Simulation summary

At the r²SCAN level, orthorhombic silver sulphate (No. 70) shows a bulk over shear modulus of 6.32, a longitudinal sound speed of 3.92 km/s, a transverse sound speed of 1.42 km/s, a mean sound speed of 1.61 km/s, a Debye temperature of 201 K and a minimum lattice thermal conductivity of 0.66 W/(m K).
According to r2SCAN+rVV10, SnGeO3 (No. 148) has a bulk over shear modulus of 1.40, a longitudinal sound speed of 4.14 km/s, a transverse sound speed of 2.50 km/s, a mean sound speed of 2.76 km/s, a Debye temperature of 337 K and a minimum lattice thermal conductivity of 0.85 W/(m K).
According to r²SCAN, CuZn4Al (Fmmm) (remark: metallic, and in good metals electrons carry most of the heat) has a bulk over shear modulus of 3.58, a longitudinal sound speed of 4.38 km/s, a transverse sound speed of 1.98 km/s, a mean sound speed of 2.23 km/s, a Debye temperature of 269 K and a minimum lattice thermal conductivity of 0.76 W/(m K).
According to r2SCAN+U, pyroxene NaGe2VO6 has a bulk over shear modulus of 1.84, a longitudinal sound speed of 6.12 km/s, a transverse sound speed of 3.44 km/s, a mean sound speed of 3.83 km/s, a Debye temperature of 503 K and a minimum lattice thermal conductivity of 1.4 W/(m K).
According to r²SCAN, Co6RhIr intermetallic (No. 187) (remark: metallic, and in good metals electrons carry most of the heat) has a bulk over shear modulus of 2.80, a longitudinal sound speed of 5.56 km/s, a transverse sound speed of 2.74 km/s, a mean sound speed of 3.07 km/s, a Debye temperature of 403 K and a minimum lattice thermal conductivity of 1.2 W/(m K).
According to r²SCAN, MgRhAuIn intermetallic (No. 99) (remark: metallic, and in good metals electrons carry most of the heat) has a bulk over shear modulus of 3.68, a longitudinal sound speed of 3.90 km/s, a transverse sound speed of 1.74 km/s, a mean sound speed of 1.96 km/s, a Debye temperature of 227 K and a minimum lattice thermal conductivity of 0.62 W/(m K).
At the r²SCAN level, SrZnCr2O8 (strontium zinc chromium oxide) (No. 148) shows a bulk over shear modulus of 1.93, a longitudinal sound speed of 4.97 km/s, a transverse sound speed of 2.75 km/s, a mean sound speed of 3.06 km/s, a Debye temperature of 393 K and a minimum lattice thermal conductivity of 1.1 W/(m K).
At the r²SCAN level, CrPt2Si3 (chromium platinum silicide) (No. 26) (remark: metallic, and in good metals electrons carry most of the heat) shows a bulk over shear modulus of 2.01, a longitudinal sound speed of 5.50 km/s, a transverse sound speed of 3.01 km/s, a mean sound speed of 3.35 km/s, a Debye temperature of 415 K and a minimum lattice thermal conductivity of 1.1 W/(m K).
According to r2SCAN+rVV10, paraelectric antimony sulfoiodide has a bulk over shear modulus of 1.77, a longitudinal sound speed of 2.70 km/s, a transverse sound speed of 1.54 km/s, a mean sound speed of 1.71 km/s, a Debye temperature of 163 K and a minimum lattice thermal conductivity of 0.33 W/(m K).
At the r²SCAN level, LaAgZn11 (C2/m) (remark: metallic, and in good metals electrons carry most of the heat) shows a bulk over shear modulus of 1.77, a longitudinal sound speed of 4.51 km/s, a transverse sound speed of 2.56 km/s, a mean sound speed of 2.84 km/s, a Debye temperature of 335 K and a minimum lattice thermal conductivity of 0.84 W/(m K).
At the r²SCAN level, Ta2V3Pt (P63/mmc) (remark: metallic, and in good metals electrons carry most of the heat) shows a bulk over shear modulus of 2.27, a longitudinal sound speed of 5.35 km/s, a transverse sound speed of 2.82 km/s, a mean sound speed of 3.15 km/s, a Debye temperature of 379 K and a minimum lattice thermal conductivity of 1.0 W/(m K).
According to r2SCAN+rVV10, SnSe3 (P21/m) has a bulk over shear modulus of 1.35, a longitudinal sound speed of 2.77 km/s, a transverse sound speed of 1.69 km/s, a mean sound speed of 1.87 km/s, a Debye temperature of 185 K and a minimum lattice thermal conductivity of 0.38 W/(m K).